crystal & space group & case & expt. & functional & remark & result \\
\hline
Sc3AlN4 & C2/m & - & - & hybrid DFT (HSE06) & - & computed largest gap near E_F 1.347 eV; computed energy gap between occupied and unoccupied states 1.347 eV \\
rutile HfO2 & P42/mnm & (100) surface, 7.3 Å film & HfO2 (phase not stated): electron affinity = 2.7 eV & DFT (PBE) & - & CBM depth below vacuum 3.75 eV \\
Li2AgSn & Fm-3m & neutral Li-on-Sn antisite, 32-atom cell, from the pure elements & - & DFT (PBEsol) & - & defect formation energy 0.49 eV \\
WIrO4 & Cmmm & (010) surface, 10.1 Å film & - & DFT (PBE) & - & mean NN distance 1.976 angstrom; distance between the top and bottom atomic planes of the slab 9.202 angstrom; shortest interatomic distance d_min 1.930 angstrom \\
HfTaSe3Te & Pm & yttrium on the hafnium site (next to 6 Se), with 25% yttrium & - & DFT (r2SCAN) & doubtful & near-Fermi-level density of states (DOS, window half-width ≈ 0.4 eV) 0.348 states/eV per atom \\
ZrTiPd2Si4 & Pm & neutral zirconium-on-palladium antisite defect (7-fold site), 32-atom supercell, elemental reference states & - & DFT (PBEsol) & - & defect formation energy -0.57 eV \\
β-FeB & Pnma & (010) surface, 8.8 Å film & - & DFT (PBEsol) & - & magnetic moment per atom 0.61 μB/atom \\
wurtzite magnesium telluride & - & (10-10) surface, d_slab = 4.0 Å & - & r2SCAN+D3(BJ) & - & CBM depth below vacuum 2.64 eV \\
Mg3Zn5Te8 & Cm & - & - & DFT (PBEsol) & doubtful: it includes the strain energy of another functional's geometry & enthalpy of formation -0.53 eV/atom \\
Mg3Ni18Pt2B6 & Cm & dopants far apart & - & DFT (PBE) & doubtful & near-Fermi-level density of states (DOS, window half-width ≈ 0.4 eV) 0.714 states/eV per atom \\
PtTe2 & P-3m1 & (10-10) surface, 10.5 Å film & - & DFT (PBE) & doubtful: it includes the strain energy of another functional's geometry & surface energy per unit area 0.45 J/m² \\
WMoTe4 & P-6m2 & aluminum on the molybdenum site, on 1 of 4 sublattice sites & - & rev-vdW-DF2 & - & unit cell dimension a 3.572 angstrom; c lattice constant 14.00 angstrom; mean distance between the dopant and its 6 nearest neighbours 2.785 angstrom; relative change in volume per atom 1.480 % \\